Computed values

Crystal	System	Functional	Remark	Shortest bond from adsorbate F to surface Ta [Å]
HF adsorbed on clean cubic TaN(100) (distorted)	coverage 0.65 per nm², reacted: split into F (on Ta) and H (on Ta), 1 F-H bond opened	rev-vdW-DF2	the thin slab distorts; the surface is metastable, as it has a lower form	1.92